r2SCAN + T-matrix and Boltzmann transport gives Co on Ge's site in zinc-blende GeSi (space group F-43m) (ordered model, neutral, 1 unpaired electron, 1e20 defects/cm³) (remark: this method missed its lab check; leaves out scattering by the defect's spin or reorientation; rough, as its electronic state depends on the k-points; the real, disordered material conducts heat much less well) a mean phonon-defect scattering rate from the mass change alone (0.5 THz) of 0.00034 ns⁻¹, a mean phonon-defect scattering rate from the mass change alone (1 THz) of 0.0058 ns⁻¹, a mean phonon-defect scattering rate from the mass change alone (1.5 THz) of 0.033 ns⁻¹, a mean phonon-defect scattering rate from the mass change alone (2 THz) of 0.14 ns⁻¹, a mean phonon-defect scattering rate from the mass change alone (3 THz) of 1.9 ns⁻¹ and a mean phonon-defect scattering rate from the mass change alone (4 THz) of 4.4 ns⁻¹.